Task: estimate the r²SCAN+D3(BJ) result for Ga2Cu2Se3Te (#160).
Answer: N(E) within ~0.2 eV of EF 0.415 states/eV per atom

Q: What does PW91 give for NiAgSeTe (#160) (at 12 gigapascals) (remark: doubtful: the average over energy may be far from the value at the Fermi level itself, and can even change the other way)?
A: The N(E) within ~0.2 eV of EF is 0.534 states/eV per atom.